According to HSE06 ΔSCF on r2SCAN+rVV10 geometries, an N atom (in C6H17HfN2O; bonded to 2 C and Hf; one of 2 alike) of the adsorbed product of the step O-Hf(NEtMe)3* + H2O → O-Hf(NEtMe)2(OH)* + HNEtMe (earlier: Hf(NEtMe)4 binds at O-H and loses NEtMe as HNEtMe) on amorphous HfO2 with 6.7 OH per nm² (coverage 0.84 per nm²) (remark: its lab check passed, but had no case like this; one small patch, and a learned potential made the glass; the product may have lower forms) has a core-level N 1s binding energy (from the vacuum level of the adsorbate-free surface, calibrated to one measured line) of 401.74 eV.

At the RPBE ΔSCF on r2SCAN+rVV10 geometries level, an N atom (bonded to 2 C and Sn, and to W of the surface; one of 2 alike) of intact adsorbed Sn(NMe2)4 on clean W(110) surface (at a coverage of 0.88/nm²) (remark: its lab check passed, but had no case like this; at best metastable, as a reacted form is lower) shows a core-level N 1s binding energy (from the Fermi level, calibrated to one measured line) of 398.12 eV.

According to r2SCAN ΔSCF on r2SCAN+rVV10 geometries, an N atom (in H3N2; bonded to 2 H and N; accepting an H bond from O, donating an H bond to O) of the adsorbed product of the step OH* + N2H4 → NHNH2* + H2O on hydroxylated rutile SnO2(110) with 4.7 terminal and 4.7 bridging OH per nm² (at a coverage of 0.78/nm²) (remark: its lab check passed, but had no case like this; the product may have lower forms) has a core-level N 1s binding energy (from the vacuum level of the adsorbate-free surface, calibrated to one measured line) of 405.70 eV.

At the HSE06 ΔSCF on r2SCAN+rVV10 geometries level, an N atom (bonded to H, and to O and Al of the surface; donating an H bond to O) of intact adsorbed NH on bare α-Al2O3 (0001) substrate (at a coverage of 0.73/nm²) (remark: less sure, as electrons probably drifted into a level that the hole pulls down) shows a core-level N 1s binding energy (from the vacuum level of the adsorbate-free surface, calibrated to one measured line) of 403.86 eV.

At the PBEsol ΔSCF on r2SCAN+rVV10 geometries level, a surface N atom (bonded to 2 Si, and to C of the adsorbate; 0.3 Å below the adsorbate-free surface's top heavy atom) beside intact adsorbed C2H4 on bare β-Si3N4(0001) (coverage 0.67 per nm²) (remark: its lab check passed, but had no case like this; the surface is metastable, as it has a lower form) shows a core-level N 1s binding energy (from the vacuum level of the adsorbate-free surface, calibrated to one measured line) of 404.16 eV and a core-level N 1s binding-energy shift (relative to the substrate's own line) of 1.35 eV.

At the PBEsol ΔSCF on r2SCAN+rVV10 geometries level, an N atom (bonded to 2 C and Sn; one of 3 alike) of intact adsorbed Sn(NMe2)4 on (101) facet of SiO2 in the α-cristobalite phase capped with 4.9 F per nm² (at a coverage of 0.61/nm²) (remark: its lab check passed, but had no case like this) shows a core-level N 1s binding energy (from the vacuum level of the adsorbate-free surface, calibrated to one measured line) of 404.29 eV.

According to PBEsol ΔSCF on r2SCAN+rVV10 geometries, an N atom (bonded to 3 Si of the surface) of reacted NF3 (split into N (on Si) and 3 × F (on Si)) on F-terminated Si(100)-(2×1) (one F per dimer atom) (at a coverage of 0.85/nm²) (remark: other products may be lower) has a core-level N 1s binding energy (from the vacuum level of the adsorbate-free surface, calibrated to one measured line) of 404.05 eV.

At the PBEsol ΔSCF on r2SCAN+rVV10 geometries level, an N atom (bonded to 2 C and Ti; one of 2 alike) of intact adsorbed Ti(NMe2)4 on hydroxylated monoclinic ZrO2(-111), with 4.5 bridging OH per nm² (coverage 0.75 per nm²) (remark: its lab check passed, but had no case like this; a bond of the surface opens) shows a core-level N 1s binding energy (from the vacuum level of the adsorbate-free surface, calibrated to one measured line) of 402.66 eV.

According to RPBE ΔSCF on r2SCAN+rVV10 geometries, a surface N atom (bonded to 5 Ti, and to W of the adsorbate; level with the adsorbate-free surface's top heavy atom) beside reacted WCl6 (split into Cl4W (on N and Ti) and 2 × Cl (on Ti)) on bare TiN(100) (coverage 0.86 per nm²) (remark: its lab check passed, but had no case like this; other products may be lower) has a core-level N 1s binding energy (from the Fermi level, calibrated to one measured line) of 397.95 eV and a core-level N 1s binding-energy shift (relative to the substrate's own line) of 0.73 eV.

According to r2SCAN ΔSCF on r2SCAN+rVV10 geometries, an N atom (in C6H18N3Ti; bonded to 2 C and Ti) of the adsorbed product of the step Ti(NMe2)4 → Ti(NMe2)3* + NMe2* on clean (10-10)-oriented AlN surface (at a coverage of 1.08/nm²) (remark: its lab check passed, but had no case like this; the product may have lower forms) has a core-level N 1s binding energy (from the vacuum level of the adsorbate-free surface, calibrated to one measured line) of 402.95 eV, a core-level N 1s binding-energy shift (relative to the substrate's own line) of 1.85 eV, an initial-state part of the N 1s shift (relative to the substrate's own line) of 1.83 eV and a final-state (screening) part of the N 1s shift (relative to the substrate's own line) of 0.02 eV.

According to r2SCAN ΔSCF on r2SCAN+rVV10 geometries, an N atom (bonded to 2 C, and to Al of the surface; one of 2 alike) of intact adsorbed Sn(NMe2)4 on clean Al(111) surface (at a coverage of 0.91/nm²) (remark: its lab check passed, but had no case like this; partly dissociated, with a bond stretched by over 18%; at best metastable, as a reacted form is lower) has a core-level N 1s binding energy (from the Fermi level, calibrated to one measured line) of 397.98 eV.

At the PBEsol ΔSCF on r2SCAN+rVV10 geometries level, an N atom (bonded to 3 Si, and to Ge of the surface) of intact adsorbed trisilylamine on clean (100) surface of germanium with p(2×2) ordering of buckled dimers (at a coverage of 0.78/nm²) (remark: its lab check passed, but had no case like this; at best metastable, as a reacted form is lower) shows a core-level N 1s binding energy (from the vacuum level of the adsorbate-free surface, calibrated to one measured line) of 403.57 eV.

At the r2SCAN ΔSCF on r2SCAN+rVV10 geometries level, an N atom (bonded to 2 C and Zr, and to Ta of the surface; N-C 1.47 Å, N-Zr 2.40 Å, N-surface Ta 2.31 Å; one of 2 alike) of intact adsorbed ZrCp(NMe2)3 on adsorbate-free cubic-phase TaN(100) with structural distortion (at a coverage of 0.65/nm²) (remark: its lab check passed, but had no case like this; the thin slab distorts; the surface is metastable, as it has a lower form; the slab is probably too thin, so it may be 0.4 eV off) shows a core-level N 1s binding energy (from the Fermi level, calibrated to one measured line) of 399.10 eV, a core-level N 1s binding-energy shift (relative to the substrate's own line) of 0.68 eV, an initial-state part of the N 1s shift (relative to the substrate's own line) of -0.40 eV and a final-state (screening) part of the N 1s shift (relative to the substrate's own line) of 1.08 eV.

According to r2SCAN ΔSCF on r2SCAN+rVV10 geometries, an N atom (bonded to H and 2 C, and to Ga of the surface; donating an H bond to N) of intact adsorbed HNMe2 on clean (10-10)-oriented GaN surface (at a coverage of 1.01/nm²) (remark: its lab check passed, but had no case like this) has a core-level N 1s binding energy (from the vacuum level of the adsorbate-free surface, calibrated to one measured line) of 405.32 eV, a core-level N 1s binding-energy shift (relative to the substrate's own line) of 3.53 eV, an initial-state part of the N 1s shift (relative to the substrate's own line) of 2.14 eV and a final-state (screening) part of the N 1s shift (relative to the substrate's own line) of 1.39 eV.